First-principles data

compound	symmetry	theory	remark	energy of mixing from BaGa2Se2Te2 and BaGa2S2Te2 in the Cccm structure [meV/atom]
monoclinic Ba2Ga4SeS3Te4	Pm, No. 6	hybrid DFT (HSE06)	doubtful: it includes the strain energy of another functional's geometry	0.004